beta-trisilicon tetranitride, Ir interstitial defect (Ir_i), total magnetic moment 1 μB for q = -2 and 0 μB for q = -3, metastable configuration at q = -3 | HSE06 (remark: one charge is never the lowest (negative U)) | offset ΔQ of the potential energy curve minima for charge states -2 and -3 1.03 amu^½ Å | largest single-atom relaxation between charge states -2 and -3 0.09 angstrom
baddeleyite (zirconium(IV) oxide), substitutional Te impurity at the O site (Te_O), O sublattice position coordinated by 3 Zr atoms, mean separation 2.09 Å, total spin magnetization 1 μB (charge state +3), 0 μB (charge state +2), metastable state of the +3 defect | DD-r2SCAN (remark: it has rearranged away from the named sites; one charge is never the lowest (negative U)) | offset ΔQ of the potential energy curve minima for charge states +3 and +2 2.22 amu^½ Å | largest single-atom relaxation between charge states +3 and +2 0.21 angstrom
B4 zinc monoxide, substitutional Mn impurity at the Zn site (Mn_Zn), μ_tot(q = +2) = 3 μB, μ_tot(q = +1) = 4 μB | DD-r2SCAN | offset ΔQ of the potential energy curve minima for charge states +2 and +1 2.03 amu^½ Å | largest single-atom relaxation between charge states +2 and +1 0.20 angstrom
monoclinic HfO2 [P21/c], N on O's site, on the O site with 3 Hf neighbours at a mean 2.08 Å, net spin 1 μB at charge +2 and 0 μB at charge +1, in a metastable form at charge +2 | DD-r2SCAN (remark: one charge is never the lowest (negative U)) | offset ΔQ of the potential energy curve minima for charge states +2 and +1 2.70 amu^½ Å | largest single-atom relaxation between charge states +2 and +1 0.17 angstrom
α-quartz SiO2 [P3221], C on Si's site, net spin 1 μB at charge +1 and 0 μB at charge 0 | HISS | offset ΔQ of the potential energy curve minima for charge states +1 and 0 6.11 amu^½ Å | largest single-atom relaxation between charge states +1 and 0 0.77 angstrom
alpha-Al2O3 [R-3c], interstitial Ir, net spin 0 μB at charge -1 and 1 μB at charge -2 | DD-r2SCAN (remark: the same atoms are lower as another defect) | offset ΔQ of the potential energy curve minima for charge states -1 and -2 9.18 amu^½ Å | largest single-atom relaxation between charge states -1 and -2 1.23 angstrom
wurtzite AlN [P63mc], Si on N's site, net spin 2 μB at charge +3 and 3 μB at charge +2 | HISS (remark: one charge is never the lowest (negative U); the spin is unsure) | offset ΔQ of the potential energy curve minima for charge states +3 and +2 5.77 amu^½ Å | largest single-atom relaxation between charge states +3 and +2 0.71 angstrom
InGaZnO4 (indium gallium zinc oxide) [P2/m], substitutional P impurity at the O site (P_O), cations ordered, O site, first shell of 2 Ga + 2 Zn with mean distance 2.03 Å, m_tot = 1 μB at q = 0 and 0 μB at q = -1, metastable (not lowest-energy) state at q = -1 | HISS (remark: one charge is never the lowest (negative U)) | offset ΔQ of the potential energy curve minima for charge states 0 and -1 5.00 amu^½ Å | largest single-atom relaxation between charge states 0 and -1 0.38 angstrom
O vacancy near the interfaces of HfO2 over SiO2 on Si(001), in a-SiO2, 2.2 Å from the Si(001)/SiO2 interface (top Si face, interface 1), site bonded to 2 Si | HSE06 (remark: one site in one model; one charge is only metastable; not converged with the cell's size; this method missed its lab check; includes rebonding) | total mass-weighted displacement, +2/0 10.6 amu^½ Å
zinc blende SiGe, Ge-site vacancy (V_Ge), ordered alloy, total magnetic moment 0 μB for q = 0 and 1 μB for q = -1 | HISS (remark: the same atoms are lower as another defect; the spin is unsure) | offset ΔQ of the potential energy curve minima for charge states 0 and -1 3.80 amu^½ Å | largest single-atom relaxation between charge states 0 and -1 0.24 angstrom
wurtzite gallium mononitride [P63mc], substitutional K impurity at the Ga site (K_Ga), μ_tot(q = -1) = 1 μB, μ_tot(q = -2) = 0 μB | HISS | offset ΔQ of the potential energy curve minima for charge states -1 and -2 2.16 amu^½ Å | largest single-atom relaxation between charge states -1 and -2 0.17 angstrom
4H-carborundum, substitutional In impurity at the Si site (In_Si), Si(h) site, total magnetization 1 μ_B (q = 0) and 0 μ_B (q = -1) | r²SCAN | offset ΔQ of the potential energy curve minima for charge states 0 and -1 0.33 amu^½ Å | largest single-atom relaxation between charge states 0 and -1 0.02 angstrom
near-interfacial oxygen vacancy in the Si4O5N2/Si(001) system, interface 2, depth 2.7 Å into a-Si4O5N2, 2 silicon neighbors | HSE06 (remark: one site in one model; one charge is only metastable; this method missed its lab check; includes rebonding) | total mass-weighted displacement, +1/0 11.8 amu^½ Å
hexagonal lanthanum sesquioxide [P-3m1], La-site vacancy (V_La), total magnetic moment 1 μB for q = 0 and 0 μB for q = -1, metastable configuration at q = -1 | DD-r2SCAN (remark: the same atoms are lower as another defect) | offset ΔQ of the potential energy curve minima for charge states 0 and -1 3.65 amu^½ Å | largest single-atom relaxation between charge states 0 and -1 0.26 angstrom
HfZrO4 (hafnium zirconate) [Pc], substitutional W impurity at the Hf site (W_Hf), μ_tot(q = -2) = 2 μB, μ_tot(q = -3) = 1 μB | HSE06 (remark: one charge is never the lowest (negative U)) | offset ΔQ of the potential energy curve minima for charge states -2 and -3 7.73 amu^½ Å | largest single-atom relaxation between charge states -2 and -3 0.44 angstrom
diamond cubic elemental silicon, Mo interstitial defect (Mo_i), μ_tot(q = +1) = 1 μB, μ_tot(q = 0) = 0 μB | HSE06 | offset ΔQ of the potential energy curve minima for charge states +1 and 0 1.02 amu^½ Å | largest single-atom relaxation between charge states +1 and 0 0.07 angstrom